First-principles data

Ru (ruthenium), neutral native ruthenium interstitial (Ru_i), 36 atoms per supercell
functional: DFT-r2SCAN
max. displacement of host atoms: 0.368 Å